DFT results

## CaAl<sub>2</sub>S<sub>4</sub> (I422)
DFT (r2SCAN) results
volume: 22.0 Å³/atom

## Ag<sub>3</sub>Cd (Pm-3m), constrained to the Ag<sub>3</sub>In lattice
DFT (PBEsol) results
density of states within about 0.2 eV of the Fermi level: 0.270 states/eV per atom
shear modulus (Hill average): 28.66 GPa
Young's modulus (Hill average): 78.12 GPa
elastic constant C11: 114.8 GPa
elastic constant C12: 84.92 GPa
elastic constant C44: 44.28 GPa

## In5PAs4 (Imm2), +0.75% biaxial strain in the (100) plane
PBEsol0 results
remark: doubtful: the k-mesh, or the interpolation on it, may be too coarse
theoretical smallest direct gap: 0.909 eV

## CsNa2BiSe4 (I-42m)
DFT (PBEsol) results
electron effective mass: 0.64 m_e